First-principles data

- unsaturated bond on a Ge atom bonded to three other Ge atoms, close to the interface of GeO2 on Ge(001), located in Ge, interface 2 at a distance of 1.4 Å: HSE06 (remark: one site in one model) integrated spin density in charge state -1 0.00 μ_B, d(Ge–Ge), shortest bond of the Ge atom, q = -1 2.531 Å, IAO-based partial atomic charge on Ge at total charge -1 -0.02 e
- the gas-phase dissociative ionization e⁻ + GeCl3(NMe2) → GeCl3 + NMe2⁺ + 2 e⁻: PBE0-D3(BJ)//ωB97X-D3(BJ) (remark: not checked against measurements; a ground state's spin is unsure; the ion is taken intact, though it has a lower isomer) thermochemical threshold at 0 K 11.59 eV
- gas-phase dissociation P(iPr)Cl2⁻ → P(iPr)Cl⁻ + Cl: ωB97M-V//ωB97X-D3(BJ) (remark: not checked against measurements) ΔE_diss(0 K) 3.16 eV
- an antiparallel bilayer of CdI2-type PbCl2 on InSe midway between AbbA BaC and AbbA CbA stacking, sites lettered from the bottom, anions in capitals, strained to a common lattice: rev-vdW-DF2 (remark: not checked against measurements) electrostatic potential difference (vacuum above minus vacuum below) 56.0 mV
- low-cristobalite SiO2(101) carrying 4.9 single (Q³) SiOH groups per 100 Å², reaction O-SiH(NMe2)2* + OH → O-Si(NMe2)2* + H2O (hydrogen abstraction by a radical; following O-H* + SiH(NMe2)3 → O-SiH(NMe2)2* + HNMe2; the grafted Si is bonded to one O of the surface), simulation box cross-sectional area: 1.63 nm2: HSE06-D3(BJ)//r²SCAN+rVV10 (remark: not checked against measurements; no saddle was found) overall activation energy (maximum energy increase from any state to any later state, including desorption) 0.22 eV
- β-Si3N4(0001) with 6.0 NH2/nm² and 6.0 NH/nm², band of the rock of NH2 bonded to Si (the higher in wavenumber of 2 such; 4 modes per cell) at the reacting site after the step N-H* + MoF6 → N-MoF5* + HF, computational cell 1.5 nm² in area: r²SCAN+rVV10 (remark: such values missed their lab check in r2SCAN+rVV10; the product may have lower forms) intensity-weighted band centre (harmonic) 885 cm-1, vibrational wavenumber in the harmonic approximation with hydrogen exchanged for deuterium 707 cm-1
- bare Mo(110) versus amorphous Si3N4 with 4.3 NH2 and 4.3 NH per nm², initial uptake of tricarbonyl(cycloheptatriene)molybdenum after the inhibitor aniline (100 Pa; a full layer wherever it stays), precursor at 10 Pa: transition-state theory on rev-vdW-DF2//r²SCAN+rVV10 (no better than guessing on published processes) (remark: this method missed its lab check on sticking probabilities; first steps on ideal surfaces, not a film's selectivity; one patch of a glass that a learned potential made; the slab has a lower form; this approach missed its lab check on selectivity; uptake on Mo(110) is rough) lg of the substrate-to-substrate uptake rate ratio, Mo(110) divided by Si3N4, T = 150 °C -9.0, lg of the substrate-to-substrate uptake rate ratio, Mo(110) divided by Si3N4, T = 250 °C -7.8, lg of the substrate-to-substrate uptake rate ratio, Mo(110) divided by Si3N4, T = 350 °C -7.6
- otherwise hydrogen-terminated Si(001) 2x1 surface, reaction SiH3* + H* → SiH2* + H2(g) (elimination from an adsorbed fragment; the group's H leaves with the other site's H) at the two atoms of one dimer (Ge-SiH3 and Ge-H), slab model with a 2.36 nm² lateral cell: rev-vdW-DF2//r²SCAN+rVV10 (remark: not checked against measurements) reaction energy to separated products at the most favourable site found 1.07 eV
- a-Al2O3 with a surface OH coverage of 7.2 per nm², bis(ethylcyclopentadienyl)ruthenium adsorbed on a full inhibitor layer of (dimethylamino)trimethylsilane (bound by SiMe3(NMe2) + H* → SiC3H9* + C2H7N; 2.7 per nm²), 1.11 nm² of surface per supercell: r²SCAN+rVV10 (remark: one patch of a glass that a learned potential made; the slab has a lower form) minimum distance between hydrogen atoms of the molecule and surface hydrogen atoms 1.99 Å, precursor Ru height relative to the top of the undisturbed layer (highest heavy atom) 2.8 Å, net Bader charge of the adsorbed molecule 0.00 e
- bare TiSi2(001) in the C54 phase, (cyclopentadienyl)tris(dimethylamido)hafnium adsorbed, 1.57 nm² of surface per supercell: optB88-vdW//r²SCAN+rVV10 (remark: not checked against measurements; the adsorbed molecule has a nearly broken bond; the slab has a lower form) molecular adsorption energy (negative if bound) -2.26 eV
- bare Co(0001), surface Co atom (bonded to H and 9 Co, and to S of the adsorbate; 0.1 Å above the adsorbate-free surface's top heavy atom) beside reacted BuSH (split into C4H9S (on Co) and H (on Co)), coverage 1.19 per nm²: RPBE ΔSCF on r²SCAN+rVV10 geometries (remark: its lab check passed, but had no case like this; its calibration, in a metal, may not carry over; other products may be lower; about the mean of a spin-split line) Co 2p3/2 XPS peak position on a Fermi-referenced binding-energy scale calibrated with one measured line 778.17 eV
- H-terminated Si(111), reaction BCl3(g) + H* → BCl2* + HCl(g) (exchange with a surface group; the two bonds swap partners) at a surface Si atom, simulation box cross-sectional area: 1.15 nm2: RPBE//r²SCAN+rVV10 (remark: not checked against measurements) initial-state adsorption energy ΔE_ads (negative if energetically favourable) 0.10 eV, net energy change from isolated reactants to isolated products 0.93 eV, pre-desorption reaction energy E_rxn (vs. separated reactants) 1.00 eV, E_des of the gas-phase product -0.06 eV
- solid Al2(dmae)2Cl4, hypothetical molecular crystal built by substitution into the Ga analogue's structure, P21/c, 2 f.u. per primitive cell: r²SCAN-D4//rev-vdW-DF2 (remark: the same calculation in rev-vdW-DF2 missed its lab check on differences between like compounds; melting and decomposition are ignored; this method overstates metal-organics' vapor pressures, on average over tenfold) log10 of the 25 °C saturation vapor pressure in Pa -7.1, log10 of the 225 °C saturation vapor pressure in Pa 2.1, log10 of the 275 °C saturation vapor pressure in Pa 3.3, log10 of the 325 °C saturation vapor pressure in Pa 4.3, temperature at which the vapour pressure of the solid reaches 1 Torr 500 K
- gas-phase reaction (CH3)2NNH2 → CH3NCH2 + NH3: transition-state theory on PBE0-D3(BJ) with Lindemann falloff (remark: the same calculation in ωB97M-V missed its lab check on main-group rates) log10 of the pressure-dependent rate constant in s⁻¹ at 300 °C and 100 Pa of N2 -13.2
- amorphous InGaZnO4, O atom (bonded to 2 In, 1 Ga and 1 Zn; 2.33 Å from the defect) at an O vacancy (charge 0; the missing O was bonded to 2 In, 1 Ga and 1 Zn; nearest metals In at 2.0 Å, In at 2.1 Å, Ga at 2.4 Å, Zn at 2.4 Å and In at 3.2 Å): r2SCAN (remark: not checked against measurements; a learned potential made the glass; with the core hole its sign may differ) O 1s binding energy shift without final-state effects, relative to the O average in the defect-free film 0.48 eV, defect-induced initial-state shift in the O 1s binding energy of the same atom 0.47 eV
- zinc blende GaP (F-43m, #216), copper interstitial, lowest-energy state along the hop path: PBEsol (remark: not checked against measurements) V_rel (q = +1, E_F = VBM) 8.7 Å^3, Ω_rel for q = +1 with E_F at the conduction-band minimum 5.3 Å^3
- 8-formula-unit perovskite SrTiO3 cell containing 1 La and 1 Na in place of Sr atoms, lowest-energy configuration found, zero stress, space group C2, pseudocubic axes with a ≤ b ≤ c: PBEsol on r²SCAN+rVV10 geometries (remark: this method missed its lab check) electronic contribution to the permittivity along a 6.31, electronic dielectric constant ε_∞ along b 6.31, c-axis electronic dielectric constant 6.30
- SiH2OH(ads) → SiH2(ads) + OH(ads) on Ru(10-11): rev-vdW-DF2 (remark: not checked against measurements) energy change of the surface reaction, each species adsorbed on its own 0.39 eV
- alpha-GeSe (Pnma, #62), carbon interstitial, at the chemical-potential limit giving the lowest formation energy, Δμ(C) = 0 eV (elemental reference): r²SCAN+rVV10 with HSE06 band edges (remark: a lower state may be missing; not converged with the cell's size; not checked against measurements) formation energy (charge 0, Fermi level at VBM) 3.70 eV
- a-TiO2 with a surface OH coverage of 4.1 per nm², reaction [C5H7O2]* + HfCl4 → Cl* + [C5H7O2]HfCl3* at a full inhibitor layer of acetylacetone (enol) (bound by Hacac + OH* → C5H7O2* + H2O; 2.0 per nm²), 1.46 nm² of surface per supercell: rev-vdW-DF2//r²SCAN+rVV10 (remark: not checked against measurements; a higher saddle may lie on the way; one patch of a glass that a learned potential made) saddle-point energy relative to the isolated reactants -0.43 eV, activation energy from the adsorbed state 1.17 eV
- fcc Rh(111)/Os2Al3-type Ru2Al3(110) interface, from bottom to top, interface supercell of 15:3 surface cells, strain no more than 1.5%, close-packed rows 25° off those of the crystal before: LAK + Landauer transport (remark: the same calculation in r2SCAN missed its lab check on sharp joins of pure metals; an idealized interface) resistance-area product 2.03 fΩ m², ⟨R⟩ for electrons impinging from the bottom Rh lead 86.1 %, mean interface reflection probability for electrons from the upper Ru2Al3 39.8 %, area-normalised Landauer conductance, G/A 0.3098 ×10¹⁵ S/m²
- reaction H2O* + O* → 2 OH* on Sc/Si-terminated ScSi(010) (axes c < a < b): harmonic transition-state theory on r²SCAN+rVV10//rev-vdW-DF2 (remark: the same calculation in rev-vdW-DF2 missed its lab check on barriers) log10(k_rev/s⁻¹) at 300 °C, per site at unit coverages 2.4
- amorphous multicomponent oxide with In, Ga and Zn cations in a mole ratio of 1:3:6, O atom (neighbours Ga at 1.80 Å (which has 4 O), Zn at 1.91 Å (4 O), Zn at 2.00 Å (4 O); 2.57 Å from the defect) at interstitial H (charge 0; as H on metal; nearest metals Zn at 1.7 Å, Zn at 1.7 Å, Ga at 2.5 Å, Zn at 2.9 Å and In at 3.4 Å): r2SCAN (remark: a learned potential made the glass; the structure isn't a minimum in HSE06; this form is never the stable one in HSE06) s-orbital spin population in the atom's PAW sphere 0.002 electrons, on-site p spin magnetisation within the PAW radius 0.077 electrons
- Cu(P(CH3)3) adsorbed on Al-terminated θ-CuAl2(001) precovered with 10.9 Al per nm², 1.46 nm² cell: rev-vdW-DF2 q_Bader(ads) -0.84 e, adsorption-induced work function change -0.59 eV, ω_max of the adsorbate (harmonic) 3021 cm-1
- amorphous multicomponent oxide with In, Ga and Zn cations in a mole ratio of 1:3:2, In atom (bonded to 5 O and 1 H; to 5 O without the defect; 1.83 Å from the defect) at interstitial H (charge -1; as H on metal; nearest metals Zn at 1.8 Å, In at 1.8 Å, Ga at 2.6 Å, Zn at 2.9 Å and Zn at 3.0 Å): HSE06 on r²SCAN geometries (remark: such values missed their lab check, which had only other elements; a learned potential made the glass; usually not the lowest form at this charge) nuclear quadrupole interaction constant C_Q(¹¹⁵In) 287 MHz
- polar orthorhombic (space group No. 29) ZrO2 with Si on 3.12% of cation sites and uncompensated V_O on 3.12% of the O sublattice, zero stress, single Zr31SiO62 SQS cell, homogeneous polarization switching with polar and spacer layers interchanged: r²SCAN+rVV10 (remark: not checked against measurements) ferroelectric switching barrier 43.6 meV per formula unit, energy difference between the reversed and initial states at fixed dopant positions 39.1 meV per formula unit, P_sp (half the switching charge along c) 48.2 μC cm⁻²
- elementary step SiHN(C(CH3)(NCH3))(CH3)* → SiN(C(CH3)(NCH3))(CH3)* + H* on the nickel-terminated (100) surface of δ-Ni2Si (lattice parameters b < a < c): harmonic transition-state theory on RPBE//rev-vdW-DF2 (remark: the surface itself rearranges) lg(k_fwd/s⁻¹) at 200 °C 13.0, lg(k_fwd/s⁻¹) at 300 °C 13.1, lg(k_fwd/s⁻¹) at 400 °C 13.1, log10(k_rev/s⁻¹) at 300 °C, per site at unit coverages 10.1
- bare Mo(110), reaction MoCl5 → MoCl4* + Cl* at a full inhibitor layer of (dimethylamino)trimethylsilane (bound by SiMe3(NMe2) → SiC5H14N* + ½ H2; 2.0 per nm²), 1.54 nm² cell, gas at 10 Pa: transition-state theory on optB88-vdW//r²SCAN+rVV10 (remark: not checked against measurements; from a constrained structure, not a true saddle; the inhibitors move aside, over an unknown barrier; with estimated vibrations) log10 of the reverse rate constant in s⁻¹ at 400 °C 10.5, log10 of the reaction probability per surface collision at 400 °C 0.0
- vacancy-compensated Sc-doped Pca2₁ ZrO2, Sc on 6.25% of cation sites and vacancies on 1.56% of O sites, (001) layer under equibiaxial strain of 0%, one Zr30Sc2O63 special quasi-random cell, domain-wall-free switching through Pbcm with oxygen displaced across the cation layers: r²SCAN+rVV10 (remark: not checked against measurements) ferroelectric switching barrier 134.9 meV per formula unit, energy difference between the reversed and initial states at fixed dopant positions 1.5 meV per formula unit, P_sp (half the switching charge along c) 66.4 μC cm⁻²
- N + Cu system (two neutral atoms in free space), lowest state found, E(AB) − E(A) − E(B): scalar-relativistic ωB97M-V (remark: not checked against measurements) V(r = 0.4 Å) 815.9 eV, V(r = 0.45 Å) 570.5 eV, V(r = 0.5 Å) 401.8 eV, V(r = 0.6 Å) 209.0 eV, V(r = 0.7 Å) 116.2 eV, V(r = 0.8 Å) 67.80 eV
- the gas-phase protolysis BCl3 + (CH3)2NNH2 → BCl2NHN(CH3)2 + HCl: ωB97M-V//ωB97X-D3(BJ) 298 K reaction enthalpy -58.3 kJ/mol, ΔG_rxn (100 °C, 1 bar) -50.0 kJ/mol, ΔG_rxn (200 °C, 1 bar) -47.3 kJ/mol, ΔG_rxn (300 °C, 1 bar) -44.6 kJ/mol, ΔG_rxn (400 °C, 1 bar) -41.9 kJ/mol
- gaseous MgH(NH2), name: amidohydridomagnesium: binary-encounter-Bethe (BEB) theory on Hartree-Fock orbitals with an ωB97M-V threshold (remark: not checked against measurements) total electron-impact ionization cross section at 10 eV 0.181 Å², total electron-impact ionization cross section at 12 eV 0.756 Å², total electron-impact ionization cross section at 15 eV 1.79 Å², total electron-impact ionization cross section at 20 eV 3.34 Å², total electron-impact ionization cross section at 30 eV 5.10 Å², total electron-impact ionization cross section at 50 eV 6.20 Å²